Computed values

Q: What does r²SCAN give for Sr2Au3In4Sn (space group P-4m2)?
A: The unscreened free-carrier plasma energy ħω_p is 4.90 eV, the smallest principal Drude plasma energy ħω_p is 3.91 eV, the lowest plasmon frequency is 11.12 eV, the −ε′/ε″ (633 nm) is 0.58, the opaque-surface solar absorptance α_sol is 35 % and the luminous transmittance of a 10 nm thick film is 31 %.

Q: What does r2SCAN+rVV10 give for PuAs (space group Fm-3m)?
A: The plasma frequency ω_p is 1.68 eV, the √⟨v_F²⟩ is 3.90 ×10⁵ m/s and the ρ_0λ product is 73.2 ×10⁻¹⁶ Ω m².

Task: estimate the r2SCAN+rVV10 result for K2TeI4Cl2 (space group C2/m).
Answer: electron effective mass along [010] 0.24 m_0, effective electron mass at 15° to the c direction 0.47 m_0 and electron eff. mass (15° off the (100) normal) 0.99 m_0

Q: What does r²SCAN give for CuIn8 (space group I4/mmm)?
A: The smallest indium–indium separation d_min is 3.08 Å and the shortest Cu–In distance is 3.14 Å.

Task: estimate the r2SCAN+rVV10 result for C10H18MgN12O6 (space group P-1).
Answer: elastic stiffness constant C24 0.4 GPa, elastic stiffness constant C25 -2.0 GPa, elastic stiffness constant C26 0.9 GPa, elastic stiffness constant C34 5.5 GPa, elastic stiffness constant C35 -1.8 GPa and elastic stiffness constant C36 10.9 GPa

Q: What does r2SCAN+U give for A-site-ordered perovskite SmCu3Mn4O12?
A: The highest O NQR frequency is 1.37 MHz.

Task: estimate the r2SCAN+rVV10 result for C4H10Co2Cs2O12P4 (space group P21/c).
Answer: absolute value of eQV_zz/h at the cobalt nucleus 10.3 MHz and highest Co NQR frequency 2.19 MHz

Task: estimate the r²SCAN result for CoNiSi (space group Pnma).
Answer: mean atoms-in-molecules (AIM) charge on Co -0.36 e, mean atoms-in-molecules (AIM) charge on Ni -0.19 e and mean atoms-in-molecules (AIM) charge on Si 0.55 e

Task: estimate the r2SCAN+U result for KLaMnWO6 (space group P21).
Answer: total magnetic moment per atom 0.0 μB/atom

Task: estimate the r2SCAN+rVV10 result for Y5InSe4 (space group I4/m).
Answer: bulk modulus 75 GPa

Q: What does r²SCAN give for BiCuO2 (space group P63/mmc)?
A: The elastic stiffness constant C11 is 141 GPa, the elastic stiffness constant C12 is 72.0 GPa, the elastic stiffness constant C13 is 96.9 GPa, the elastic stiffness constant C33 is 205 GPa and the elastic stiffness constant C44 is 8.2 GPa.

Q: What does r²SCAN give for Cu3MnSe4 (space group I-42m)?
A: The per-atom electron population of the occupied Cu(3d) states is 9.6, the occupied Cu 3d band centre relative to E_F is -2.35 eV, the per-atom electron population of the occupied Mn(3d) states is 5.4, the occupied Mn 3d band centre relative to E_F is -2.81 eV, the per-atom electron population of the occupied Se(4p) states is 4.8 and the occupied Se 4p band centre relative to E_F is -3.09 eV.

Task: estimate the r2SCAN+rVV10 result for Sr3Ni (space group Cmcm).
Answer: modulus of rigidity 9.2 GPa, modulus of elasticity 23.8 GPa, lateral contraction ratio ν 0.29, density 3.55 g/cc, incompressibility K 18.1 GPa and Ranganathan–Ostoja-Starzewski anisotropy index 0.60

Q: What does r²SCAN give for Y4ZnGa3 (space group P4/mmm)?
A: The N_4d(E_F) of Y in states/(eV·Y atom) is 0.68, the N_3d(E_F) of Zn in states/(eV·Zn atom) is 0.011, the N_4s(E_F) of Ga in states/(eV·Ga atom) is 0.035 and the N_4p(E_F) of Ga in states/(eV·Ga atom) is 0.20.

Q: What does r2SCAN+U give for NaCeSn2Br8 (space group P2/m)?
A: The average QTAIM atomic volume of Na is 10.1 Å³, the average QTAIM atomic volume of Ce is 21.4 Å³, the average QTAIM atomic volume of Sn is 24.1 Å³ and the average QTAIM atomic volume of Br is 42.2 Å³.

Q: What does r²SCAN give for Yb6RuO12 (space group R-3)?
A: The total magnetic moment per atom is 0.5 μB/atom.